First-principles data

## gaseous PhEt, name: ethylbenzene
binary-encounter-Bethe (BEB) theory on Hartree-Fock orbitals with an ωB97M-V threshold results
remark: not checked against measurements
total EI cross section (70 eV): 17.9 Å²
total EI cross section (100 eV): 17.4 Å²
total EI cross section (200 eV): 13.8 Å²
total EI cross section (500 eV): 8.07 Å²
total EI cross section (1000 eV): 4.89 Å²

## an isolated pair of neutral N and Y atoms, lowest electronic state found, relative to the separate atoms
scalar-relativistic PBE0 results
remark: not checked against measurements
interatomic potential energy U(r) at r = 0.15 Å: 9084.4 eV
interatomic potential energy U(r) at r = 0.2 Å: 5302.3 eV
interatomic potential energy U(r) at r = 0.25 Å: 3426.1 eV
interatomic potential energy U(r) at r = 0.3 Å: 2274.4 eV
interatomic potential energy U(r) at r = 0.35 Å: 1553.5 eV
interatomic potential energy U(r) at r = 0.4 Å: 1093.6 eV

## gas-phase dissociation HfCp2H2⁻ → HfCpH2 + Cp⁻
ωB97M-V//ωB97X-D3(BJ) results
remark: not checked against measurements
E_diss at 0 K: 3.34 eV

## LiMgAuSn in F-43m, r2SCAN structure
LAK + Boltzmann transport with a constant mean free path results
remark: the same calculation in r2SCAN missed its lab check; the lattice has imaginary phonons at 295 K in one or more functionals
apparent carrier density 1/(e·abs(⟨R_H⟩)) at 295 K: 2.88 ×10²² cm⁻³
Hall mobility per nanometre of carrier mean free path (T = 295 K): 0.664 cm²/Vs

## P21/c HfO2 co-doped with 6.25% La and 6.25% Y on the cation sublattice, charge-compensated by vacancies on 3.12% of O sites, cell and ions relaxed to zero stress, single Hf28La2Y2O62 SQS cell
DFT (LDA) results
remark: not checked against measurements
shortest pseudocubic lattice parameter: 5.091 angstrom
intermediate pseudocubic lattice parameter: 5.180 angstrom
longest pseudocubic lattice parameter: 5.241 angstrom

## all-amorphous ZrO2-on-SiO2 stack, model's 56 O atoms bonded to two Si in the amorphous SiO2 in a stack
PBEsol on HSE06 geometries results
remark: atoms' shifts narrowly missed their lab check; one small model of the interface; includes this model's interface dipole
mean initial-state O 1s core-level shift (CLS), referenced to the average BE inside the a-ZrO2: 0.09 eV
minimum initial-state O 1s core-level shift relative to the mean line inside the amorphous ZrO2: -0.28 eV
upper end of the range of initial-state O 1s binding-energy shifts from the average line inside the a-ZrO2: 0.55 eV

## In-Ga-O in the amorphous phase (In:Ga at. ratio 1:5), In atom (with a share of the trapped electrons; neighbours O at 2.19, 2.24, 2.25 and 2.55 Å; nearest metal Ga at 2.64 Å; 3.01 Å from the defect) at interstitial H (charge -1; as a hydroxyl; nearest metals Ga at 2.5 Å, In at 2.5 Å, Ga at 2.5 Å, Ga at 2.8 Å and In at 2.9 Å)
r2SCAN ΔSCF results
remark: not checked against measurements; a learned potential made the glass; metals trap two of the electrons, and in HSE06 such forms are almost never as stable as charge +1; without the cell's charged background, about 0.2 eV higher per unit of positive charge
In 3d core-level shift (CLS) from the mean In binding energy in the pristine film: -0.44 eV

## bare (110) surface of rutile TiO2, etch step CH3Cl(g) → CH3 (on 1 O) + Cl (on 1 Ti) (CH3Cl breaking its C-Cl bond), lateral cell area of 1.15 nm²
RPBE//r2SCAN+rVV10 results
remark: not checked against measurements; sensitive to the slab's thickness
energy barrier from the adsorbed state: 2.01 eV
E_TS relative to the separated reactants: 2.06 eV
backward reaction barrier: 2.43 eV
overall barrier height, max(E_j − E_i) for state j after state i: 2.06 eV